Computed values

We ran DFT-PBEsol on Rb incorporated on the Ba sublattice (Rb_Ba) in SrBaSi (space group Pnma, orthorhombic) (site fraction 1/8) and found that its calculated HOMO-LUMO gap is 0.000 eV. When Fe incorporated on the Mo sublattice (Fe_Mo) in MoLa₂O₅ (space group I4/m, tetragonal) (site fraction 1/4) is calculated with HISS, the calculated HOMO-LUMO gap is 0.000 eV, the M_tot per cell is 2 Bohr magnetons and the largest on-site spin moment is 1.543 Bohr magnetons. We ran HISS on a neutral As-on-Al antisite defect (As_Al) (site 2 of 2) in Al₂InBAs₄ (space group R3m, rhombohedral) (32-atom simulation cell) and found that its calculated HOMO-LUMO gap is 0.000 eV. We ran ωB97X on As incorporated on the S sublattice (As_S) (site 5 of 8) in Zn₃Cd₄MgS₈ (space group P3m1, trigonal) (site fraction 1/24) and found that its calculated HOMO-LUMO gap is 0.000 eV. When a neutral Sb-on-P antisite defect (Sb_P) (site 1 of 5) in In₈P₅Sb₃ (space group Cm, monoclinic) (32-atom simulation cell) is calculated with WC, the calculated HOMO-LUMO gap is 0.000 eV. We ran DFT-HSE06 on a neutral As interstitial (Asᵢ) in In₅NAs₄ (space group I4̄, tetragonal) (30-atom simulation cell) and found that its calculated HOMO-LUMO gap is 0.000 eV. When As substituting for Se in MgAl2Se4 (space group I-42m) (1 in 20) is calculated with DD-r2SCANH, the calculated HOMO-LUMO gap is 2.219 eV, the M_tot per cell is 1 Bohr magnetons and the largest on-site spin moment is 0.414 Bohr magnetons. We ran DFT-PBEsol on Mo substituting for Al (6-fold site) in Ca2Al2O5 (space group Ima2) (1 in 8) and found that its calculated HOMO-LUMO gap is 1.050 eV. When Li incorporated on the Al sublattice (Li_Al) (4-fold site) in sillimanite (Al₂SiO₅) (space group Pnma, orthorhombic) (site fraction 1/8) is calculated with DD-r2SCANH, the calculated HOMO-LUMO gap is 4.806 eV, the M_tot per cell is 2 Bohr magnetons and the largest on-site spin moment is 0.757 Bohr magnetons. When W incorporated on the Cd sublattice (W_Cd) in greenockite (cadmium sulfide) (site fraction 1/18) is calculated with DFT-HSE06, the calculated HOMO-LUMO gap is 0.000 eV. When Al incorporated on the Sb sublattice (Al_Sb) (6-fold site) in Sb₄Te₃ (space group R3̄m, rhombohedral) (site fraction 1/16) is calculated with DFT-HSE06, the calculated HOMO-LUMO gap is 0.099 eV. When Bi incorporated on the Se sublattice (Bi_Se) (site 2 of 3) in Zn₄Cd₂S₃Se₃ (space group Pmm2, orthorhombic) (site fraction 1/6) is calculated with optPBE-vdW, the calculated HOMO-LUMO gap is 0.000 eV.